First-principles data

Calculations on AlAsBN [Pmc2₁, orthorhombic] (on the lattice of BAlNP) with MACE-MPA-0 (machine-learned potential) yield a polycrystalline shear modulus in the Voigt-Reuss-Hill approximation of 39.86 GPa, a VRH-averaged elastic modulus E of 109.8 GPa, an isotropic Poisson ratio (VRH) of 0.377, a longitudinal wave speed c_L in a polycrystal of 6.792 km s⁻¹, a transverse acoustic velocity v_T in polycrystalline form of 3.014 km s⁻¹ and an elastic-constant Debye temperature T_D of 442.5 K.
Calculations on ordered GeS₀.₅Se₀.₅ [Pmn2₁, orthorhombic] (-1.6% biaxial strain in the (010) plane) with rev-vdW-DF2 yield a unit-cell parameter a of 3.728 Å, a lattice parameter b of 10.88 Å, a unit-cell parameter c of 4.283 Å, a D_calc of 4.899 g/cm^3, an average nearest-neighbor distance of 2.508 Å and a shortest S–neighbor distance in the first coordination shell of 2.448 Å.